compound & system & functional & remark & result \\
\hline
baddeleyite (ZrO2) & substitutional Co on the Zr site, charge +2, spin 5/2, about C1 symmetry, nucleus: Co with 6 O at 1.73 to 2.18 Å, part of the defect and with the most spin & DD-PBE0 on HSE06 geometries & a lower, rearranged state exists; the ground state is unsure & site spin magnetisation (Voronoi-cell integration) 2.481 electrons \\
amorphous oxide of Ga and Zn in the atomic ratio 1:2 & Zn atom (with a share of the trapped electrons; neighbours O at 1.94 and 1.94 Å; nearest metal Ga at 2.47 Å; 1.29 Å from the defect) at an O vacancy (charge 0; the missing O was bonded to 1 Ga and 2 Zn; nearest metals Zn at 1.3 Å, Ga at 1.6 Å, Zn at 2.2 Å, Zn at 3.4 Å and Ga at 3.4 Å) & LAK ΔSCF on r2SCAN geometries & not checked against measurements; a learned potential made the glass & Zn 2p XPS binding energy shift vs. the mean over Zn atoms in the defect-free film 0.03 eV \\